Relaxed structures from a DFT study of RuCp2 adsorbed on bare tetragonal W2N(001), of the β-Mo2N type

They can include metastable forms and reference structures, such as a clean host or a free molecule. Learned potentials proposed many of the starting structures, and made any amorphous part.

A slab (C10H10N32RuW64), relaxed in r2SCAN+rVV10 with the first 48 atoms held:
117
Lattice="12.1025 0 0 0 12.1025 0 0 0 27" pbc="T T F"
W 3.026 0 5
W 9.077 0 5
W 0 3.026 5
W 6.051 3.026 5
W 3.026 6.051 5
W 9.077 6.051 5
W 0 9.077 5
W 6.051 9.077 5
N 4.538 1.513 5.143
N 10.59 1.513 5.143
N 1.513 4.538 5.143
N 7.564 4.538 5.143
N 4.538 7.564 5.143
N 10.59 7.564 5.143
N 1.513 10.59 5.143
N 7.564 10.59 5.143
W 0 0 5.286
W 6.051 0 5.286
W 3.026 3.026 5.286
W 9.077 3.026 5.286
W 0 6.051 5.286
W 6.051 6.051 5.286
W 3.026 9.077 5.286
W 9.077 9.077 5.286
W 1.513 1.513 6.96
W 7.564 1.513 6.96
W 4.538 4.538 6.96
W 10.59 4.538 6.96
W 1.513 7.564 6.96
W 7.564 7.564 6.96
W 4.538 10.59 6.96
W 10.59 10.59 6.96
N 3.026 0 7.103
N 9.077 0 7.103
N 0 3.026 7.103
N 6.051 3.026 7.103
N 3.026 6.051 7.103
N 9.077 6.051 7.103
N 0 9.077 7.103
N 6.051 9.077 7.103
W 4.538 1.513 7.246
W 10.59 1.513 7.246
W 1.513 4.538 7.246
W 7.564 4.538 7.246
W 4.538 7.564 7.246
W 10.59 7.564 7.246
W 1.513 10.59 7.246
W 7.564 10.59 7.246
W 0.006 0.001 8.978
W 6.044 0.029 9.027
N 1.505 1.508 9.076
N 7.549 1.521 9.054
W 9.022 3.035 9.134
N 4.533 4.532 9.078
N 10.591 4.546 9.064
W 6.053 6.028 9.116
W 0.006 6.064 9.126
N 1.526 7.591 9.079
N 7.574 7.557 9.059
W 9.084 9.052 9.116
N 4.564 10.597 9.054
W 3.018 3.016 9.169
W 3.045 9.085 9.159
N 10.604 10.601 9.179
W 3.055 0.027 9.285
W 9.107 0.022 9.34
W 6.085 3.046 9.34
W 0.069 3.078 9.309
W 9.061 6.019 9.328
W 3.027 6.054 9.334
W 5.987 8.973 9.31
W 12.083 9.077 9.375
W 10.678 1.544 10.935
W 7.468 10.626 10.909
N 0.224 0.192 11.045
W 4.566 1.437 10.967
W 7.578 4.52 10.99
W 1.498 4.569 10.965
W 4.57 7.528 10.978
W 10.623 7.547 10.951
N 6.046 0.015 11.15
W 10.635 4.514 11.053
W 4.604 4.575 11.077
W 1.474 7.518 11.076
W 7.515 7.487 11.055
W 4.343 10.5 11.095
W 1.513 10.711 11.057
W 7.779 1.544 11.151
W 1.819 1.61 11.193
W 10.2 10.474 11.247
N 8.967 8.883 11.329
N 9.146 3.088 11.384
N 3.126 3.24 11.406
N 6.081 6.02 11.402
N 12.08 6.03 11.389
N 2.999 8.893 11.353
C 3.067 11.355 12.722
C 3.136 0.741 12.779
C 8.512 11.182 12.851
Ru 11.28 12.064 12.856
H 7.588 10.533 13.004
C 8.32 0.583 13.083
H 4.111 1.221 13.091
H 3.978 10.75 13.111
C 1.776 10.957 13.313
C 1.889 1.238 13.412
H 7.439 0.73 13.739
C 9.62 10.737 13.724
C 9.586 0.915 13.849
H 1.659 9.999 13.807
C 1.11 0.051 13.851
H 1.884 2.132 14.025
H 9.756 9.702 14.018
H 9.733 1.914 14.246
C 10.081 11.847 14.53
H 0.798 0.029 14.896
H 10.526 11.764 15.513

A slab (C10H10N32RuW64), relaxed in r2SCAN+rVV10 with the first 48 atoms held:
117
Lattice="12.1025 0 0 0 12.1025 0 0 0 27" pbc="T T F"
W 3.026 0 5
W 9.077 0 5
W 0 3.026 5
W 6.051 3.026 5
W 3.026 6.051 5
W 9.077 6.051 5
W 0 9.077 5
W 6.051 9.077 5
N 4.538 1.513 5.143
N 10.59 1.513 5.143
N 1.513 4.538 5.143
N 7.564 4.538 5.143
N 4.538 7.564 5.143
N 10.59 7.564 5.143
N 1.513 10.59 5.143
N 7.564 10.59 5.143
W 0 0 5.286
W 6.051 0 5.286
W 3.026 3.026 5.286
W 9.077 3.026 5.286
W 0 6.051 5.286
W 6.051 6.051 5.286
W 3.026 9.077 5.286
W 9.077 9.077 5.286
W 1.513 1.513 6.96
W 7.564 1.513 6.96
W 4.538 4.538 6.96
W 10.59 4.538 6.96
W 1.513 7.564 6.96
W 7.564 7.564 6.96
W 4.538 10.59 6.96
W 10.59 10.59 6.96
N 3.026 0 7.103
N 9.077 0 7.103
N 0 3.026 7.103
N 6.051 3.026 7.103
N 3.026 6.051 7.103
N 9.077 6.051 7.103
N 0 9.077 7.103
N 6.051 9.077 7.103
W 4.538 1.513 7.246
W 10.59 1.513 7.246
W 1.513 4.538 7.246
W 7.564 4.538 7.246
W 4.538 7.564 7.246
W 10.59 7.564 7.246
W 1.513 10.59 7.246
W 7.564 10.59 7.246
W 3 3.027 8.994
W 6.047 6.08 9.001
N 1.501 7.559 9.049
N 1.52 1.524 9.068
N 7.583 1.508 9.058
N 10.607 4.544 9.069
W 0.016 6.04 9.071
N 7.55 7.56 9.067
N 4.533 10.578 9.081
N 10.585 10.596 9.081
W 6.036 12.095 9.146
W 0.015 0.023 9.153
W 9.099 3.045 9.153
N 4.542 4.538 9.169
W 2.998 9.042 9.17
W 9.063 9.05 9.153
W 6.073 2.986 9.31
W 12.1 3.029 9.348
W 9.09 6.052 9.32
W 0.001 9.109 9.313
W 3.005 12.072 9.332
W 9.084 12.099 9.327
W 3.041 6.053 9.355
W 6.051 9.076 9.354
W 10.597 1.516 10.978
W 4.553 1.595 10.97
W 7.477 4.535 10.97
W 1.603 4.587 10.99
W 4.497 7.478 11.021
W 10.673 7.592 10.994
W 1.533 10.62 10.982
W 7.555 10.589 10.974
W 1.433 1.433 11.08
W 7.59 1.458 11.051
N 2.966 3.007 11.063
W 10.473 4.498 11.079
N 6.066 6.131 11.07
W 7.716 7.615 11.078
W 4.566 10.621 11.082
W 10.574 10.601 11.075
N 0.004 5.994 11.166
W 1.483 7.68 11.198
W 4.652 4.419 11.291
N 3.048 9.147 11.339
N 6.065 -0.001 11.365
N 9.043 2.974 11.371
N 9.118 9.129 11.388
N 12.064 12.064 11.401
H 12.03 8.22 12.193
C 4.99 3.016 12.963
C 6.062 4.087 12.962
H 5.353 1.974 13.085
H 7.105 3.727 13.083
C 1.903 7.217 13.21
Ru 3.472 5.605 13.472
H 0.443 5.577 13.692
H 3.573 8.612 13.778
C 3.992 3.476 13.972
C 5.603 5.087 13.968
C 1.327 6.133 13.967
C 2.979 7.742 14.014
H 3.185 2.832 14.297
H 6.247 5.894 14.292
C 4.601 4.479 14.791
C 2.059 5.977 15.171
C 3.077 6.976 15.202
H 4.396 4.684 15.833
H 1.873 5.239 15.938
H 3.793 7.125 15.997

A slab (C10H10N32RuW64), relaxed in r2SCAN+rVV10 with the first 48 atoms held:
117
Lattice="12.1025 0 0 0 12.1025 0 0 0 27" pbc="T T F"
W 3.026 0 5
W 9.077 0 5
W 0 3.026 5
W 6.051 3.026 5
W 3.026 6.051 5
W 9.077 6.051 5
W 0 9.077 5
W 6.051 9.077 5
N 4.538 1.513 5.143
N 10.59 1.513 5.143
N 1.513 4.538 5.143
N 7.564 4.538 5.143
N 4.538 7.564 5.143
N 10.59 7.564 5.143
N 1.513 10.59 5.143
N 7.564 10.59 5.143
W 0 0 5.286
W 6.051 0 5.286
W 3.026 3.026 5.286
W 9.077 3.026 5.286
W 0 6.051 5.286
W 6.051 6.051 5.286
W 3.026 9.077 5.286
W 9.077 9.077 5.286
W 1.513 1.513 6.96
W 7.564 1.513 6.96
W 4.538 4.538 6.96
W 10.59 4.538 6.96
W 1.513 7.564 6.96
W 7.564 7.564 6.96
W 4.538 10.59 6.96
W 10.59 10.59 6.96
N 3.026 0 7.103
N 9.077 0 7.103
N 0 3.026 7.103
N 6.051 3.026 7.103
N 3.026 6.051 7.103
N 9.077 6.051 7.103
N 0 9.077 7.103
N 6.051 9.077 7.103
W 4.538 1.513 7.246
W 10.59 1.513 7.246
W 1.513 4.538 7.246
W 7.564 4.538 7.246
W 4.538 7.564 7.246
W 10.59 7.564 7.246
W 1.513 10.59 7.246
W 7.564 10.59 7.246
W 0.012 12.095 8.846
W 0.007 6.046 9.035
W 6.046 0.019 9.13
N 1.506 1.489 9.095
N 7.569 1.524 9.07
N 4.541 4.527 9.075
N 10.604 4.528 9.051
W 6.027 6.041 9.051
N 1.51 7.539 9.089
N 7.539 7.561 9.082
W 3.009 9.071 9.149
N 4.538 10.582 9.071
N 10.602 10.612 9.098
W 3.023 2.998 9.171
W 9.051 3.078 9.157
W 9.06 9.087 9.163
W 3.101 0.041 9.324
W 6.019 2.989 9.331
W 0.051 3.062 9.346
W 3.01 6.034 9.348
W 9.013 6.002 9.277
W 0.015 9.108 9.307
W 6.067 9.082 9.349
W 9.056 12.101 9.339
N 12.075 0.013 10.841
W 4.567 1.508 11.004
W 10.645 1.454 10.963
W 1.513 4.594 10.976
W 7.543 4.638 11.005
W 4.532 7.526 10.952
W 7.519 10.63 10.97
W 7.583 1.523 11.067
W 4.459 4.47 11.084
W 10.451 4.524 11.071
N 0.075 6.011 11.133
W 10.606 7.486 11.071
W 1.591 7.835 11.146
W 4.563 10.577 11.068
W 1.437 10.672 11.057
W 1.6 1.516 11.157
N 5.995 6.088 11.186
W 7.774 7.546 11.162
W 10.581 10.456 11.177
N 6.045 0.033 11.39
N 3.034 3.004 11.438
N 9.015 3.011 11.376
N 3.131 9.148 11.397
N 9.015 9.166 11.351
C 9.887 5.93 12.742
C 8.392 5.984 12.789
Ru 12.1 8.923 12.75
C 11.127 0.91 13.033
C 1.307 0.03 13.105
C 0.502 1.273 13.085
H 7.828 5.054 13.099
C 11.056 11.476 13.146
H 10.407 5.018 13.18
C 0.381 10.968 13.226
C 10.371 7.22 13.361
C 8.02 7.2 13.526
H 2.257 12.091 13.627
H 10.52 1.435 13.776
H 0.808 2.078 13.754
C 9.199 7.862 13.885
H 11.313 7.248 13.951
H 7.053 7.389 13.972
H 10.422 11.128 13.965
H 0.661 10.266 14.091
H 9.23 8.78 14.46

A slab (C10H10N32RuW64), relaxed in rev-vdW-DF2 with the first 48 atoms held:
117
Lattice="12.1522 0 0 0 12.1522 0 0 0 27.1107" pbc="T T F"
W 3.038 0 5.021
W 9.114 0 5.021
W 0 3.038 5.021
W 6.076 3.038 5.021
W 3.038 6.076 5.021
W 9.114 6.076 5.021
W 0 9.114 5.021
W 6.076 9.114 5.021
N 4.557 1.519 5.164
N 10.633 1.519 5.164
N 1.519 4.557 5.164
N 7.595 4.557 5.164
N 4.557 7.595 5.164
N 10.633 7.595 5.164
N 1.519 10.633 5.164
N 7.595 10.633 5.164
W 0 0 5.308
W 6.076 0 5.308
W 3.038 3.038 5.308
W 9.114 3.038 5.308
W 0 6.076 5.308
W 6.076 6.076 5.308
W 3.038 9.114 5.308
W 9.114 9.114 5.308
W 1.519 1.519 6.989
W 7.595 1.519 6.989
W 4.557 4.557 6.989
W 10.633 4.557 6.989
W 1.519 7.595 6.989
W 7.595 7.595 6.989
W 4.557 10.633 6.989
W 10.633 10.633 6.989
N 3.038 0 7.132
N 9.114 0 7.132
N 0 3.038 7.132
N 6.076 3.038 7.132
N 3.038 6.076 7.132
N 9.114 6.076 7.132
N 0 9.114 7.132
N 6.076 9.114 7.132
W 4.557 1.519 7.276
W 10.633 1.519 7.276
W 1.519 4.557 7.276
W 7.595 4.557 7.276
W 4.557 7.595 7.276
W 10.633 7.595 7.276
W 1.519 10.633 7.276
W 7.595 10.633 7.276
W 0 -0.001 9.024
N 1.512 1.508 9.12
N 7.612 1.536 9.123
N 4.545 4.553 9.124
N 10.635 4.581 9.09
W 0.009 6.074 9.128
N 1.517 7.589 9.088
N 7.583 7.593 9.109
W 9.095 9.098 9.146
N 4.565 10.635 9.109
N 10.63 10.644 9.134
W 6.087 0.006 9.171
W 3.028 3.027 9.218
W 9.121 3.061 9.196
W 6.067 6.074 9.166
W 3.05 9.052 9.168
W 3.072 0.058 9.348
W 0.033 3.064 9.335
W 6.079 3.047 9.382
W 9.052 6.031 9.369
W 3.044 6.098 9.391
W 6.052 9.108 9.379
W 12.117 9.093 9.396
W 9.092 12.125 9.391
W 4.591 1.504 11.035
W 7.564 4.586 11.045
W 4.549 7.603 11.047
W 7.566 10.648 11.025
W 1.545 10.68 10.97
N 0.118 0.139 11.112
W 7.533 1.482 11.133
W 10.71 1.54 11.095
W 10.618 4.393 11.149
W 1.457 4.548 11.054
W 4.601 4.624 11.138
W 7.575 7.573 11.118
W 10.69 7.599 11.073
W 4.52 10.68 11.111
W 1.581 1.757 11.24
W 1.546 7.749 11.214
W 10.472 10.477 11.189
N 0.012 6.073 11.257
N 8.96 3.031 11.369
N 3.224 3.11 11.429
N 6.074 6.125 11.435
N 9.021 9.066 11.379
N 3.089 9.155 11.408
N 6.057 12.12 11.43
C 11.389 3.039 12.789
C 0.729 3.043 12.869
Ru 12.109 11.168 12.921
H 1.244 3.986 13.23
H 10.811 3.975 13.176
C 0.716 8.187 13.228
C 11.322 8.153 13.167
C 10.921 1.755 13.348
C 1.15 1.75 13.484
H 10.888 7.307 13.744
H 9.94 1.661 13.821
H 1.11 7.342 13.837
C 10.912 9.44 13.837
C 12.076 1.016 13.892
C 1.02 9.495 13.916
H 2.052 1.675 14.095
H 9.867 9.623 14.103
H 2.039 9.72 14.243
C 12.002 9.981 14.619
H 12.02 0.677 14.935
H 11.935 10.47 15.593

A slab (C10H10N32RuW64), relaxed in vdW-DF2 with the first 48 atoms held:
117
Lattice="12.4571 0 0 0 12.4571 0 0 0 27.7911" pbc="T T F"
W 3.115 0 5.146
W 9.343 0 5.146
W 0 3.115 5.146
W 6.228 3.115 5.146
W 3.115 6.228 5.146
W 9.343 6.228 5.146
W 0 9.343 5.146
W 6.228 9.343 5.146
N 4.671 1.557 5.294
N 10.9 1.557 5.294
N 1.557 4.671 5.294
N 7.786 4.671 5.294
N 4.671 7.786 5.294
N 10.9 7.786 5.294
N 1.557 10.9 5.294
N 7.786 10.9 5.294
W 0 0 5.441
W 6.228 0 5.441
W 3.115 3.115 5.441
W 9.343 3.115 5.441
W 0 6.228 5.441
W 6.228 6.228 5.441
W 3.115 9.343 5.441
W 9.343 9.343 5.441
W 1.557 1.557 7.164
W 7.786 1.557 7.164
W 4.671 4.671 7.164
W 10.9 4.671 7.164
W 1.557 7.786 7.164
W 7.786 7.786 7.164
W 4.671 10.9 7.164
W 10.9 10.9 7.164
N 3.115 0 7.311
N 9.343 0 7.311
N 0 3.115 7.311
N 6.228 3.115 7.311
N 3.115 6.228 7.311
N 9.343 6.228 7.311
N 0 9.343 7.311
N 6.228 9.343 7.311
W 4.671 1.557 7.458
W 10.9 1.557 7.458
W 1.557 4.671 7.458
W 7.786 4.671 7.458
W 4.671 7.786 7.458
W 10.9 7.786 7.458
W 1.557 10.9 7.458
W 7.786 10.9 7.458
W 0.004 0 9.227
W 0.018 6.241 9.252
N 1.553 7.777 9.336
N 7.769 7.784 9.348
N 4.68 10.895 9.345
N 1.558 1.554 9.369
N 7.817 1.567 9.367
W 9.333 3.122 9.433
N 4.659 4.68 9.368
N 10.919 4.706 9.371
W 6.212 6.23 9.367
W 3.145 9.26 9.394
W 9.316 9.305 9.376
N 10.906 10.924 9.403
W 6.247 12.455 9.372
W 3.125 3.127 9.452
W 3.188 0.124 9.612
W 0.066 3.17 9.601
W 6.227 3.115 9.654
W 9.292 6.196 9.658
W 3.128 6.283 9.695
W 6.205 9.337 9.665
W 12.398 9.297 9.689
W 9.314 12.387 9.714
W 1.564 10.981 11.216
W 4.706 1.515 11.336
W 1.449 4.71 11.299
W 7.746 4.728 11.324
W 10.965 7.66 11.327
W 4.689 7.779 11.342
W 7.725 10.935 11.334
N 0.239 0.218 11.377
W 7.707 1.539 11.435
W 11.033 1.513 11.354
W 4.726 4.725 11.438
N 0.011 6.205 11.434
W 7.763 7.752 11.418
W 4.576 10.956 11.396
W 1.668 1.888 11.544
W 10.749 4.368 11.451
W 1.621 8.019 11.522
W 10.68 10.623 11.515
N 9.101 3.048 11.719
N 6.224 6.272 11.728
N 9.205 9.228 11.732
N 3.188 9.397 11.73
N 6.188 12.408 11.71
N 3.349 3.234 11.764
C 11.658 3.053 13.174
Ru 12.338 11.382 13.173
C 0.699 3.108 13.281
H 11.06 3.935 13.569
C 11.236 1.728 13.688
H 1.167 4.032 13.664
C 0.926 8.271 13.705
C 1.164 1.802 13.829
H 11.643 6.779 13.848
C 11.967 7.808 13.935
H 10.263 1.578 14.14
C 12.414 1.004 14.183
H 1.656 7.647 14.243
C 0.907 9.682 14.271
H 2.05 1.736 14.449
C 11.248 8.774 14.616
H 1.835 10.125 14.619
H 10.217 8.677 14.933
C 12.083 9.931 14.892
H 12.38 0.544 15.171
H 11.895 10.572 15.746
